Calculated properties

At the r²SCAN+rVV10 level, HfCp(NMe2)3 adsorbed on bare α-quartz SiO2(0001), closed by siloxane bridges (coverage 0.70 per nm², intact) (remark: not checked against measurements) shows an adsorption energy (negative if bound) of -0.64 eV. According to ωB97M-V//r²SCAN+rVV10, Ti(NMe2)4 adsorbed on Si(111), with one H on each top Si atom (coverage 0.87 per nm², intact) (remark: not checked against measurements) has an adsorption energy (negative if bound) of -0.66 eV. According to r²SCAN+rVV10, ZrCl4 adsorbed on bare monoclinic HfO2(-111) (coverage 0.76 per nm², intact) (remark: not checked against measurements; partly dissociated, with a bond stretched by over 18%) has an adsorption energy (negative if bound) of -3.50 eV. According to r²SCAN+rVV10, adsorbed COS on a fluorinated α-Al2O3 (0001) surface carrying 15.3 bridging F atoms per nm² (coverage 0.73 × 10¹⁴ cm⁻², molecular state) (remark: not checked against measurements) has an adsorption energy (negative if bound) of -0.20 eV.